compound & space group & system & functional & remark & result \\
\hline
Zn2SnO4 (P4122) with Ge on 12.5% of the Sn sites (1.5×10²¹ cm⁻³) & - & periodic array of neutral dopants, at the undoped r2SCAN lattice, no spin-orbit coupling & r²SCAN & not checked against measurements & electron–dopant scattering potential (rms matrix element × cell volume) for states 0.81 Å⁻¹ apart and 1.69 eV from the band edge 12 eV Å³ \\
alpha-aluminum oxide & R-3c & Cu in an interstitial position (Cu$_\text{i}$), net spin 1 μB at charge 0 and 0 μB at charge -1, in a metastable form at charge 0 & DD-r2SCAN & one charge is never the lowest (negative U); such values missed their lab check & relaxation energy in charge state 0, from the equilibrium geometry of charge state -1 2.50 eV; relaxation energy in charge state -1, from the equilibrium geometry of charge state 0 2.19 eV \\
C-type scandia & - & Ge$_\text{i}$ migration, path: the lowest for long-range travel, charge 0 & GGA-PBEsol & not checked against measurements & barrier height for migration 1.42 eV; volume of migration, defined as +∂E$_m$/∂p 4.9 Å3; lowest slope of migration energy vs. tensile biaxial strain in the (001) plane among hop orientations -154 meV/%; rate of change of the diffusion barrier with equibiaxial tensile strain in the (001) plane, highest value over orientations 77 meV/%; min. dE_m/dε over orientations (uniaxial stress ∥ [110], tensile ε > 0) -58 meV/%; maximum strain derivative of the migration barrier over orientations, uniaxial stress along [110] (tensile strain positive) 82 meV/% \\
interstitial O near the interface of HfO2/SiO2 on Si(110) & - & 0.4 Å into the Si from interface 1, the upper (110) face of Si against SiO2, bonded to 2 Si at charge 0, bonded to 2 Si at charge -2 & HSE & one site in one model; one charge is only metastable; its depth differs with its charge; this method missed its lab check & Fermi energy relative to the Si VBM at which charge states 0 and -2 are equally stable 1.91 eV; E$_c$ − E(0/-2), Si -0.78 eV; thermodynamic charge-state transition energy (0/-2) measured from the valence band top of amorphous SiO$_2$ 5.44 eV; (0/-2) charge transition level below the CBM of amorphous SiO$_2$ 2.03 eV; thermodynamic charge-state transition energy (0/-2) measured from the valence band top of amorphous HfO$_2$ 4.76 eV; (0/-2) charge transition level below the CBM of amorphous HfO$_2$ 0.79 eV \\
SiH$_3$SiH$_2$ on O-precovered Ru(10-15) (8.9 O/nm²) & - & 1.35 nm² cell & rev-vdW-DF2 & the layer rearranges into a higher form than its reference, and a lower one may exist; an adsorbate has partly split; an adsorbed state may be short-lived; the search may have missed a lower arrangement of the layer & net adsorbate charge (Bader partitioning of the electron density) 0.74 e; work function change upon adsorption, ΔΦ -0.59 eV; highest unscaled harmonic adsorbate frequency ω$_{max}$ 2172 cm^-1 \\
TiTaN2 & I41/amd & interstitial O, under 1 bar of O2, if no compound forms & r²SCAN & not checked against measurements; the real crystal is probably full of vacancies, unlike this ideal one & log₁₀ c$_{eq}$ (dissolved O atoms per host atom, T = 100 °C) -15.5; log₁₀ c$_{eq}$ (dissolved O atoms per host atom, T = 400 °C) -10.9; log₁₀ c$_{eq}$ (dissolved O atoms per host atom, T = 800 °C) -8.7 \\
perovskite-type CaTiO$_3$ co-doped on the Ca sublattice with 1 Bi and 1 Li per 8 formula units & - & lowest arrangement found, stress-free, space group Pm, pseudocubic axes a ≤ b ≤ c, single domain at 0 K and fixed strain & GGA-PBEsol & the same calculation in r2SCAN+rVV10 missed its lab check; the perovskite cell's tilts and polarity may come from its cation order; the cell is polar, so this may be a frozen ferroelectric's response; r2SCAN+rVV10 overestimates undoped CaTiO3's permittivity & lowest principal value of the static dielectric constant κ 51.8; middle eigenvalue of the static dielectric tensor 152; ε$_{static}$ (largest eigenvalue) 191 \\
cubic zinc-blende GaN with 16.7% of the cations substituted by Sr and 16.7% by Sn & - & stress-free, one quasi-random Ga32Sr8Sn8N48 cell & HSE06 on r2SCAN+rVV10 geometries & not checked against measurements & highest occupied level relative to that of the wurtzite phase, aligned at the anions -0.13 eV; CBM relative to wurtzite CBM (aligned at the anions) -0.02 eV \\
silicon (001) (clean, 2x1 reconstruction) & - & band of the Si-H stretch of SiH bonded to three Si (one mode per cell) at the reacting site after the step SnH4(g) → SnH3* + H* (at neighbouring atoms of two dimers in one row (bare Si and bare Ge)), 2.4 nm² cell & rev-vdW-DF2 & not checked against measurements; the product may have lower forms & IR intensity per cell with the field normal to the surface 11 km/mol \\
quartz (silicon dioxide) & P3$_2$21 & Li-C pair (Li$_\text{i}$–C$_\text{O}$), net spin 2 μB at charge +1 and 1 μB at charge 0, in a metastable form at charge 0 & DD-r2SCAN & the pair isn't bound at some charges & mass-weighted displacement ΔQ between charge states +1 and 0 1.80 amu^½ Å; maximum atomic displacement between charge states +1 and 0 0.21 angstrom \\
cubic niobium monocarbide & Fm-3m & in tension along [111], other stresses relaxed & r²SCAN & - & transverse strain along [1-10] at 1% tensile strain -0.3 %; transverse strain along [1-10] at 2.5% tensile strain -0.6 %; transverse strain along [1-10] at 5% tensile strain -1.1 %; transverse strain along [1-10] at 7.5% tensile strain -1.7 %; transverse strain along [1-10] at 10% tensile strain -2.1 % \\
bare Cu(110) & - & band of the Mo-O stretch of O bonded to Cu and Mo (one mode per cell) at the reacting site after the step MoO2Cl2 → MoO2Cl* + Cl*, 1.1 nm² cell & r2SCAN+rVV10 & such values missed their lab check in r2SCAN+rVV10; the product may have lower forms & vibrational frequency in the harmonic approximation 860 cm^-1 \\
rutile magnesium fluoride & - & Pt in an interstitial position (Pt$_\text{i}$) & DD-RSH-CAM & a lower state may be missing; this method missed its lab check on levels & photoluminescence linewidth at room temperature for recombination of a valence-band hole with the defect in charge state +1 1.03 eV \\
amorphous InGaZnO4 with 6.9 OH per nm² & - & surface In atom (bonded to 5 O, and to O of the adsorbate; 1.2 Å below the adsorbate-free surface's top heavy atom) beside the adsorbed product of the step O-Sn(OMe)3* + H2O → O-Sn(OH)(OMe)2* + MeOH (earlier: Sn(OMe)4 monomer binds at O-H and loses OMe as MeOH), coverage 0.86 per nm² & r2SCAN on r2SCAN+rVV10 geometries & one small patch, and a learned potential made the glass; the surface is metastable, as it has a lower form; the product may have lower forms & ground-state QTAIM charge of In 1.97 e; Bader atomic charge q(In) in the core-hole final state, hole charge counted 2.42 e \\
gas-phase dissociative ionization e⁻ + MgCpPh → MgCp + Ph⁺ + 2 e⁻ & - & - & ωB97M-V//ωB97X-D3(BJ) & not checked against measurements & 0 K thermochemical limit for the reaction 11.35 eV \\
the aqueous oxidation of the Al-N bond of AlCl2(H2O)-NH2 (a cluster model of AlN) by H2O2 & - & 3 further explicit waters, etchant at 1 mol/L, multistep oxidation & PBE0-D3(BJ)/SMD//B3LYP-D4 & this method missed its lab check; B3LYP-D4 and ωB97M-V disagree, so the saddle may be misplaced; the metal has fewer neighbors than in many solids, so may react far more easily than its film; the metal may hold too few waters; ωB97M-V's barriers on metals are below measured ones & free energy of activation ΔG$_{act}$ (25 °C, max. rise from reactants or any prior minimum) 148.2 kJ/mol; log10 of the Eyring rate constant per bond (s⁻¹) at 25 °C and 1 M etchant -13.2 \\
gas-phase protolysis PtH(MeCp)(CH3)2 + H2 → PtH2(MeCp)(CH3) + CH4 & - & - & PBE0-D3(BJ)//ωB97X-D3(BJ) & the same calculation in ωB97M-V missed its lab check on transition metals' reaction enthalpies & ΔH$_{rxn}$ at 298 K -79.8 kJ/mol \\
monoclinic HfO2 & P21/c & Ba on Hf's site next to Nb on Hf's site, charge 0, spin 1/2, about C1 symmetry, nucleus: Nb with 7 O at 1.82 to 2.28 Å, part of the defect, 4.68 Å from the atom with the most spin & HSE & this charge is never the stable one & local spin population from Voronoi analysis 0.000 electrons \\
zinc-blende InP & F-43m & As on In's site, charge +1, spin 1/2, about Td symmetry, nucleus: In with 4 P at 2.56 Å, 4.97 Å from the atom with the most spin, mean of 12 alike & DD-PBE0 on HSE06 geometries & the isotropic part lacks core polarization & ¹¹⁵In isotropic hyperfine constant -3.67 MHz; b(¹¹⁵In) (A∥ = a + 2b) -0.12 MHz \\
polar orthorhombic (Pca21) HfO$_2$ with Gd on 12.5% of the cation sites and compensating vacancies on 3.12% of the O sites & - & clamped to the polar phase's (001) plane at +2% biaxial strain, in its own lowest orientation, one quasi-random Hf28Gd4O62 cell & GGA-PBEsol & not checked against measurements & total energy relative to the ferroelectric orthorhombic (Pca2_1) film -15.8 meV per formula unit \\
hexagonal lanthana & P-3m1 & Cr dopant on a La site (Cr$_\text{La}$), charge 0, spin 3/2, about Cs symmetry & HSE & - & integrated spin density summed over all Cr sites 2.79 electrons; integrated spin density summed over all La sites 0.03 electrons; integrated spin density summed over all O sites 0.18 electrons \\
ordered Hf$_{0.5}$Zr$_{0.5}$O$_2$ & P-1 & Co dopant on a Hf site (Co$_\text{Hf}$), an ordered alloy & HSE & this method missed its lab check on levels & no-phonon line energy for electron trapping by the defect in charge state -1 3.37 eV; reorganisation energy λ for electron capture by a centre of charge -1 1.00 eV; mean phonon energy ħω for electron capture at q = -1 74 meV; lower bound on the HR factor for electron capture at charge -1 13.4; classical electron capture barrier ΔE$_b$ (initial charge -1) 1.42 eV; photoluminescence peak energy for radiative recombination of a conduction-band electron with the defect in charge state -1 2.38 eV \\
SiGe (F-43m) with V replacing 1.56% of the Ge atoms (3.7×10²⁰ cm⁻³) & - & ordered alloy, periodic array of neutral dopants, at the undoped r2SCAN lattice, no spin-orbit coupling & LAK on r2SCAN geometries & not checked against measurements & total magnetic moment per dopant 2.37 Bohr magnetons; V local moment 1.93 Bohr magnetons; spin magnetic moment on the atoms coordinating V -0.11 Bohr magnetons \\
NH$_3$(a) → NH$_2$(a) + H(a) on the Mo(321) surface with a preadsorbed iodine density of 6.3 atoms/nm² & - & 1.11 nm² cell & harmonic transition-state theory on optB88-vdW//rev-vdW-DF2 & the same calculation in rev-vdW-DF2 missed its lab check on clean surfaces' barriers; the barrier may be too high, as the path starts above the reactants' lowest state; the layer rearranges into a higher form than its reference, and a lower one may exist; any barrier to entering the layer is left out & log10 of the reactive sticking coefficient at 300 °C, neglecting site blocking by the layer -4.2 \\
zinc-blende GaAs & F-43m & N on As's site next to Sn on Ga's site, charge 0, C3v symmetry, local vibrational mode: the highest of 2, 2-fold degenerate & RPBE at r2SCAN's lattice & - & vibrational wavenumber in the harmonic approximation using a cell with 64 sites and a single k point 447 cm^-1 \\
cubic cerium dioxide & - & vacancy-Sc pair (V$_\text{O}$–Sc$_\text{Ce}$), charge +1 & r²SCAN & such values missed their lab check & initial-state O 1s BE shift vs. the perfect crystal (avg. of 2 atoms, 1.9 Å from defect center) -0.09 eV; initial-state O 1s core-level shift ΔE$_B$ with respect to the perfect crystal for the atom at 2.0 Å from the defect centre -0.07 eV; initial-state O 1s BE shift vs. the perfect crystal (avg. of 3 atoms, 2.9 Å from defect center) -0.06 eV; oxygen 1s initial-state core-level shift (CLS) in binding energy with respect to the pristine crystal, for the one atom with the lower value among 2 inequivalent types 3.4 Å from the center of the defect -0.07 eV; initial-state ΔE$_B$(O 1s) w.r.t. perfect crystal (avg. of 3 atoms at r = 3.4 Å from defect center, higher-valued of 2 site types at this r) 0.15 eV; initial-state O 1s BE shift vs. the perfect crystal (avg. of 3 atoms, 4.4 Å from defect center) 0.19 eV \\
2H-MoS$_2$ (P63/mmc) with a substitutional Ru_Mo density of 7.7×10²⁰ cm⁻³ (4.17% of the Mo sublattice) & - & bulk layered crystal, periodic array of neutral dopants, at the undoped r2SCAN+rVV10 lattice, site symmetry mm2, no spin-orbit coupling & TASK on r2SCAN+rVV10 geometries & not checked against measurements; another form is close in energy, and other methods may prefer it; one dopant per cell can't show mixed charge states & number of mobile carriers per dopant in the bands of the host 0.00 \\
bcc Fe & Im-3m & Ta on Fe's site & RPBE & this method missed its lab check & principal value of the isotropic elastic dipole tensor, P (positive = expansive) 8.8 eV \\
a-In-Zn-O (cation ratio In:Zn = 1:2) & - & In atom (bonded to 5 O; 3.57 Å from the defect) at interstitial H (charge -1; as H on metal; nearest metals In at 1.9 Å, In at 2.0 Å, Zn at 2.8 Å, In at 2.9 Å and Zn at 3.1 Å) & r²SCAN & such values missed their lab check, which had only other elements; a learned potential made the glass; usually not the lowest form at this charge & ¹¹⁵In quadrupolar coupling constant C_Q 180 MHz; EFG asymmetry parameter η 0.52 \\
amorphous Ga-Zn oxide (Ga:Zn = 1:1) & - & Ga atom (bonded to 5 O; to 4 O without the defect; 3.59 Å from the defect) at an O vacancy holding one H (charge -1; as H on metal; the missing O was bonded to 1 Ga and 2 Zn; nearest metals Ga at 1.7 Å, Zn at 2.0 Å, Zn at 2.3 Å, Zn at 2.8 Å and Ga at 3.6 Å) & r²SCAN & not checked against measurements; a learned potential made the glass; it may ionize in a larger cell; metals trap two of the electrons; without the cell's charged background, about 0.2 eV higher per unit of positive charge; with the core hole its sign may differ & initial-state Ga 1s core-level binding energy shift relative to the Ga average in the defect-free film 0.24 eV; initial-state Ga 1s core-level binding energy shift relative to the same atom in the defect-free structure -0.01 eV \\
reaction Al(N(CH3)2)(CH3)2* → Al(N(CH3)2)(CH3)* + CH3* on Al-terminated D023-ZrAl3(110) & - & - & optB88-vdW//rev-vdW-DF2 & this method puts whole depositions too far uphill & reaction energy at infinite separation of the adsorbed species -0.11 eV \\
product complex of the gas-phase silylation Ir(acac)3 + SiH4 → Ir(SiH3)(acac)2 + Hacac & - & singlet; Hacac: acetylacetone (enol), acac: acetylacetonate & ωB97X-D3(BJ) & - & Ir–O distance (bond broken in the reaction) 5.01 angstrom; MBO of the Ir–O bond that breaks in the reaction 0.00; H–Si distance (bond broken in the reaction) 4.16 angstrom; MBO of the H–Si bond that breaks in the reaction 0.00; r_Ir–Si (bond formed during the reaction) 2.26 angstrom; Mayer bond order for the iridium–silicon bond established in the course of the reaction 1.21 \\